Calculated properties

An O atom (neighbours Zn at 1.92 Å (which has 4 O), Zn at 1.93 Å (4 O), Zn at 2.02 Å (3 O), Zn at 2.06 Å (5 O); 3.53 Å from the defect) at an O vacancy (charge 0; the missing O was bonded to 1 Ga and 3 Zn; nearest metals Zn at 1.7 Å, Zn at 1.8 Å, Zn at 1.9 Å, Ga at 3.0 Å and Zn at 3.2 Å) in non-crystalline Ga-Zn oxide of metal composition Ga:Zn = 1:2 (spectral broadening 1 eV, measured ZnO peak used as the energy calibration standard) was studied in LAK with a full core hole on r²SCAN geometries (remark: such values missed their lab check; a learned potential made the glass; includes a lasting rearrangement of the glass), where its onset of the O K-edge absorption (where the cross-section reaches 0.25 Mb) equals 531.72 eV, its centroid of the O K-edge absorption (over 528 to 548 eV) equals 538.60 eV, its peak energy of the O K-edge absorption (1st of 2 peaks) equals 537.0 eV and its peak energy of the O K-edge absorption (2nd of 2 peaks) equals 545.7 eV. The recoil ejection of N from the surface of copper (111) (clean starting surface, added nitrogen coverage 18.2 nm⁻²) (T = 0 K, cell area A = 0.66 nm², E_recoil = 6.513 eV, outward and ⊥ surface, outermost N bound to 4 substrate Cu atoms, single trajectory) was studied in r²SCAN molecular dynamics, where its rise of the N (at 5.82 fs) equals 0.54 Å, its rise of the N (at 12.54 fs) equals 1.07 Å, its rise of the N (at 19.73 fs) equals 1.50 Å, its rise of the N (at 31.34 fs) equals 2.02 Å, its rise of the N (at 45.14 fs) equals 2.53 Å and its rise of the N (at 60.3 fs) equals 3.03 Å. Within HISS + one-dimensional multiphonon theory with HSE06 coupling, a pair made of carbon on a lattice site and a chlorine interstitial defect (C(Si)–Cl(i)) in diamond cubic Si (net spin moment: 0 μB for charge +1, 1 μB for charge 0) (remark: from an extrapolated curve; near or past the s-wave limit, so it only shows fast capture; such values missed their lab check badly, and real capture can be far faster) is found to have a direct multiphonon capture cross-section at 300 K (electron capture at charge +1) of 9.7e-13 cm². gaseous SnF2(NH2) (name: amidodifluorotin) was studied in binary-encounter-Bethe (BEB) theory on G0W0 levels//ωB97X-D3(BJ) (remark: this method missed its lab check), where its peak total electron-impact ionization cross section equals 8.52 Å². Within HSE06, a pair made of niobium substituting for zirconium and strontium substituting for zirconium (NbZr–SrZr) in m-ZrO2 (charge 0, spin 1/2, about C1 symmetry, nucleus: O with 1 O at 2.09 Å and 4 Zr at 2.21 to 2.48 Å, 2.09 Å from the atom with the most spin) (remark: this charge is never the stable one) is found to have a principal ¹⁷O hyperfine value (smallest in size) of -7.14 MHz, a principal ¹⁷O hyperfine value (middle in size) of -8.23 MHz, a principal ¹⁷O hyperfine value (largest in size) of -220 MHz and a core-polarization part of the isotropic ¹⁷O hyperfine coupling of 61.1 MHz. Within r2SCAN, an O atom (bonded to 1 Ga and 3 Zn; 3.29 Å from the defect) at an O vacancy (charge +2; the missing O was bonded to 4 Zn; nearest metals Zn at 2.1 Å, Zn at 2.6 Å, Zn at 2.8 Å, Zn at 2.9 Å and Ga at 3.5 Å) in amorphous In-Ga-Zn-O (In:Ga:Zn = 1:3:6) (remark: such values missed their lab check; a learned potential made the glass) is found to have a quadrupole coupling C_Q of ¹⁷O of 1.56 MHz and a field-gradient asymmetry η of 0.49. The band of the twist of CH2 bonded to C and Ru (mixed with the rock of CH2 bonded to C and Ru; 2 modes per cell) at the reacting site after the step Ru(dmbd)(CO)3 → Ru(dmbd)(CO)2* + CO* (dmbd = 2,3-dimethylbutadiene) on bare W(110) (1.1 nm² cell) was studied in rev-vdW-DF2 (remark: not checked against measurements; the product may have lower forms), where its infrared intensity (per cell, field normal to the surface) equals 2.4 km/mol. Si3Ge (P-4m2) with Ga on 0.694% of the Si sites (2.5×10²⁰ cm⁻³) (ordered alloy, periodic array of neutral dopants, site beside 2 Si and 2 Ge, at the undoped r2SCAN lattice, site symmetry mm2, no spin-orbit coupling) was studied in LAK on r²SCAN geometries (remark: not checked against measurements; another form is close in energy, and other methods may prefer it), where its number of free holes per dopant equals 1.